Computed values

crystal; symmetry; method; energy separation ΔE to the next valence band [eV]
Na4InSbO6; C2, No. 5; r²SCAN; 0.00
KErSe2; R-3m; r2SCAN+rVV10; 0.00
C21H15F2NO; P21, No. 4; r2SCAN+rVV10; 0.00
Sr3As2; Pnma, No. 62; r2SCAN+rVV10; 0.00
CsRbNiH6; P3m1, No. 156; r2SCAN+rVV10; 0.09
C8H4N2O2; P21/c, No. 14; r2SCAN+rVV10; 0.00
C8H9NO2S; P-1, No. 2; r2SCAN+rVV10; 0.16
KBaVS4; P21/m; r2SCAN+rVV10; 0.05
C4H12Cl4S2Zr; Cc, No. 9; r2SCAN+rVV10; 0.00
Rb2TlInSe4; I-4, No. 82; r2SCAN+rVV10; 0.73
ReIn2H5; I4mm, No. 107; r2SCAN+rVV10; 0.80
Na2Cd2PoO6; C2/m, No. 12; r²SCAN; 0.18
MoS2; P-6m2; r2SCAN+rVV10; 0.14
AgPt2S3; P-3m1, No. 164; r²SCAN; 0.35
C12H18N2O2; C2/c; r2SCAN+rVV10; 0.00
K3Mg2AsO6; C2/m, No. 12; r²SCAN; 0.01
K2Bi(IO3)5; Aem2, No. 39; r²SCAN; 0.03
CdZrWO6; P42nm, No. 102; r²SCAN; 0.19
SrCa(OH)2Cl2; P3m1, No. 156; r²SCAN; 0.00
Fr2YAgCl6; Fm-3m, No. 225; r2SCAN+rVV10; 0.00
InGa2AlO6; C2/c, No. 15; r²SCAN; 0.30
Cs3Mg2PaS6; C2/m, No. 12; r2SCAN+rVV10; 0.06
C7H6BNO2; Fdd2, No. 43; r2SCAN+rVV10; 0.00
Fr2Mg3F8; C2/m, No. 12; r²SCAN; 0.04